DFT results

compound; symmetry; case; theory; result; measured
ordered AgCu2TaTe0.5Se3.5; Cm, no. 8; -; Meep, on r2SCAN+rVV10 with the gap of HSE06; wire-grid polarisation extinction ratio for 193 nm light 40.2 dB; -
rock-salt indium(III) nitride; Fm-3m, no. 225; -; HSE06; "calculated minimum direct band gap 1.95 eV; crystallographic density Dx 8.58 g/cm3; energy relative to competing phases 281 meV atom⁻¹"; InN (wurtzite, P63mc): band gap 0.69 eV (298 K), density 6.78 g/cm³
Ti6PtPb; Pm-3, no. 200; -; PBEsol; net spin moment 0.00 μB per atom; -
K2SnNb3O8F; Cm, no. 8; -; r2SCAN; "rigidity modulus 79 GPa; Young's modulus of elasticity 203 GPa"; -
kesterite copper zinc silicon selenide; -; temperature: 300; Boltzmann equation in r2SCAN; "avg. lattice thermal conductivity (LTC) at 300 K with the r2SCAN meta-GGA 5 W/m·K; worst-direction phonon thermal conductivity kph at 300 K (Boltzmann transport, r2SCAN) 4.97 W/m·K; κL anisotropy (max/min) at 300 K from the r²SCAN phonon BTE 1.04; mean phonon Γ/ω at 300 K (r2SCAN BTE) 2.23 %; off-diagonal share of the lattice thermal conductivity at 300 K from r2SCAN Boltzmann transport 2.40 %"; -
ordered ZnSnSb1.5P0.5; C2, no. 5; -; Boltzmann equation in r2SCAN+rVV10; "off-diagonal share of the lattice thermal conductivity at 300 K from r2SCAN Boltzmann transport 0.58 %; κL anisotropy (max/min) at 300 K from the r²SCAN phonon BTE 1.08; worst-direction phonon thermal conductivity kph at 300 K (Boltzmann transport, r2SCAN) 10.17 W/m·K; mean phonon Γ/ω at 300 K (r2SCAN BTE) 0.79 %; average lattice thermal conductivity at 300 K (r2SCAN+rVV10) 10.54 W/m·K"; -
Ba6Mg23Si; Fm-3m, no. 225; -; r2SCAN; "r2SCAN full-QHA average linear CTE at 300 K 22.1 ×10⁻⁶ K⁻¹; fraction of the positive contribution to thermal expansion canceled by modes with negative Grüneisen parameters at 300 K (r2SCAN) 1 %; isochoric thermal pressure coefficient with all vibrational modes fully excited (r2SCAN) 1.64 MPa/K"; -
MgIr3O8; Cmmm, no. 65; -; r2SCAN; average volume per atom 10.6 Å^3/atom; -
ordered LuInTe1.6Se0.4(0001) slab; R-3m, no. 166; -; r2SCAN; E_surf 0.11 J/m2; -
TlAgBi2SnS5; R3m; -; r2SCAN+rVV10; average volume per atom 24.4 Å^3/atom; -
Ga2TaO3; P-31m, no. 162; -; r2SCAN+rVV10; reflectance contrast between polarisations at 633 nm 74 points; -
Sn2GeTe3; Cmc21, no. 36; -; r2SCAN+rVV10; average volume per atom 31.1 Å^3/atom; -